First-principles data

DD-r2SCANH with spin-orbit coupling gives MgZrTeO6 (space group P321) a calculated VBM–CBM gap of 6.32 eV. Our DFT code (PBEsol) predicts that Cu: the Cu(100) surface with 1 O and 1 H added, structure deb521 has an energy difference ΔE with respect to the starting configuration of -0.19 eV. the study of doping limits (r2SCAN, against HSE06's band edges) predicts that CdSb2O6 (space group No. 162) has a p-type doping limit above the VBM of 1.71 eV and an n-type doping limit below the conduction band minimum of -1.11 eV. r2SCAN+rVV10 gives the ScRu2Sb (331) surface (space group No. 225) an E_surf of 2.41 J/m^2. Our DFT code (PBEsol) gives Si: silicon with 3 N added and 1 Si removed, in charge state +1, structure a344b0 an energy difference ΔE with respect to the starting configuration of -1.31 eV. r2SCAN predicts that cubic Ba2BiTaO6 has a ρ_calc of 7.92 g/cm^3 and a cohesion energy of 5.87 eV atom⁻¹. VASP (PBE) gives the B-type NiSi2 contact to 3 × 10²⁰ cm⁻³ doped Si with 1/3 monolayer of Al in atomic plane 0 an electron Schottky barrier of 0.571 eV, an EF depth into the slab bands of 0.00 eV and a base-10 logarithm of the contact resistivity to p-type material of -9.16 Ω cm². PBE gives the (210) surface of CoBe (space group Pm-3m) an E_surf of 2.81 J/m^2. B3LYP-D3(BJ) gives HF assisted by trifluoroacetic acid at T = 200 °C and P = 3000 Pa (remark: the pressure is the additive's, beside 1,000 Pa of HF) a helper's saddle-point energy on nitride of -0.45 eV and an oxide TS energy (with additive) of 0.26 eV. PBE predicts that the CeB2 (10-10) surface (space group No. 191) has an E_surf of 1.86 J/m^2. r2SCAN predicts that Ca3O2(OH)2 (space group R-3m) has a volume of 12.0 Å^3/atom. r2SCAN+rVV10 gives Na2TiCl6 (space group P-31m) a calculated VBM–CBM gap of 2.45 eV. PET-MAD (on structures that it relaxed, not DFT) predicts that the (131) surface of LaNiGaGe (space group Cmcm) has a dissociative adsorption barrier of gas-phase H2 (MLIP, on MLIP-relaxed structures) of 0.00 eV and an activation energy for H2* dissociation (ML potential energies and geometries) of 0.07 eV. HSE06 predicts that Ba3Se4I2 (space group No. 15) has a calculated VBM–CBM gap of 2.53 eV. r2SCAN+rVV10 gives Ac2RuTl (space group P4/mmm) a volume of 29.4 Å^3/atom. r2SCAN+rVV10 predicts that RbLaPt4 (space group No. 164) has a magnetic moment per atom of 0.00 Bohr magnetons per atom.